First-principles data

cubic Ge₅SiN₈ (F4̄3m, cubic), ε_biax = -0.75% in the (111) plane; PET-OMat-S (machine-learned potential); E_strain: 2.048 meV/atom; ⟨σ∥⟩ (tension positive): -4.467 GPa
trigonal SnGeSi (P3̄m1, trigonal), ε_biax = +4.5% in the (0001) plane; GFN1-xTB (tight binding); E_strain: 32.79 meV/atom; ⟨σ∥⟩ (tension positive): 4.469 GPa
rhombohedral ScAl₂CNO (R3̄m, rhombohedral), +1.5% [112̄0] uniaxial strain; DFT-r2SCAN; E_strain: 2.595 meV/atom; tension-positive uniaxial stress: 4.950 GPa
MgTe (F-43m), +2.25% shear strain between [001] and [110]; DFT-r2SCAN; E_strain: 1.028 meV/atom; tangential stress: 0.432 GPa